DFT results

We ran ωB97M-V//ωB97X-D3(BJ) on gaseous Fe(NO) (name: nitrosyliron) (remark: the doublet is spin-contaminated, so the true gap may differ much; a ground state's spin is unsure; spin-contaminated) and found that its ΔE_el(quartet → doublet) is -0.10 eV.
We ran PBE0-D3(BJ)//ωB97X-D3(BJ) on gaseous Co(acac)⁺ (quartet, cation of: (acetylacetonato)cobalt) and found that its ΔE_el(quartet → doublet) is 0.55 eV.
When gaseous CoCp(CO)⁺ (quartet, cation of: carbonyl(cyclopentadienyl)cobalt) is calculated with ωB97M-V//ωB97X-D3(BJ) (remark: the doublet is spin-contaminated, so the true gap may differ much; a ground state's spin is unsure), the ΔE_el(quartet → doublet) is 0.17 eV.
We ran ωB97M-V//ωB97X-D3(BJ) on gaseous Mo(acac)2⁻ (quartet, rearranged, anion of: bis(acetylacetonato)molybdenum) (remark: the doublet is spin-contaminated, so the true gap may differ much; a ground state's spin is unsure) and found that its ΔE_el(quartet → doublet) is 0.11 eV.
We ran PBE0-D3(BJ)//ωB97X-D3(BJ) on gaseous MoH2F2⁻ (quartet, anion of: difluorodihydridomolybdenum) (remark: a ground state's spin is unsure) and found that its ΔE_el(quartet → doublet) is 0.24 eV.
When gaseous Ta(NH2)⁺ (quartet, cation of: amidotantalum) is calculated with B2GP-PLYP-D3(BJ)//ωB97X-D3(BJ) (remark: the doublet is spin-contaminated, so the true gap may differ much; a ground state's spin is unsure), the ΔE_el(quartet → doublet) is 0.17 eV.
We ran B2GP-PLYP-D3(BJ)//ωB97X-D3(BJ) on gaseous ZrI (name: zirconium monoiodide) (remark: the doublet is spin-contaminated, so the true gap may differ much; a ground state's spin is unsure) and found that its ΔE_el(quartet → doublet) is 0.15 eV.
We ran PBE0-D3(BJ)//ωB97X-D3(BJ) on gaseous Nb(NMe2)2 (name: bis(dimethylamido)niobium) (remark: the doublet is spin-contaminated, so the true gap may differ much) and found that its ΔE_el(quartet → doublet) is 0.37 eV.
When gaseous TiCpF⁻ (quartet, anion of: (cyclopentadienyl)fluorotitanium) is calculated with PBE0-D3(BJ)//ωB97X-D3(BJ) (remark: the doublet is spin-contaminated, so the true gap may differ much; a ground state's spin is unsure), the ΔE_el(quartet → doublet) is 0.31 eV.
We ran ωB97M-V//ωB97X-D3(BJ) on gaseous VO (name: vanadium monoxide) (remark: the doublet is spin-contaminated, so the true gap may differ much) and found that its ΔE_el(quartet → doublet) is 0.33 eV.
We ran ωB97M-V//ωB97X-D3(BJ) on gaseous Pd(OH)2⁺ (quartet, cation of: dihydroxopalladium) (remark: the doublet is spin-contaminated, so the true gap may differ much) and found that its ΔE_el(quartet → doublet) is 0.19 eV.
We ran B2GP-PLYP-D3(BJ)//ωB97X-D3(BJ) on gaseous NbF⁺ (quartet, cation of: niobium monofluoride) (remark: the doublet is spin-contaminated, so the true gap may differ much; an electronic state is unsure) and found that its ΔE_el(quartet → doublet) is 0.52 eV.
When gaseous OsF3 (name: osmium trifluoride) is calculated with r2SCAN-D4//ωB97X-D3(BJ) (remark: the doublet is spin-contaminated, so the true gap may differ much), the ΔE_el(quartet → doublet) is 0.38 eV.
We ran r2SCAN-D4//ωB97X-D3(BJ) on gaseous RhClBr2⁻ (quartet, anion of: dibromochlororhodium) (remark: a ground state's spin is unsure) and found that its ΔE_el(quartet → doublet) is 0.10 eV.
When gaseous RuFCl⁺ (quartet, cation of: chlorofluororuthenium) is calculated with r2SCAN-D4//ωB97X-D3(BJ) (remark: the doublet is spin-contaminated, so the true gap may differ much), the ΔE_el(quartet → doublet) is 0.48 eV.
When gaseous CoCp(C2H4)⁺ (quartet, cation of: (cyclopentadienyl)(ethylene)cobalt) is calculated with B2GP-PLYP-D3(BJ)//ωB97X-D3(BJ) (remark: the doublet is spin-contaminated, so the true gap may differ much), the ΔE_el(quartet → doublet) is 0.38 eV.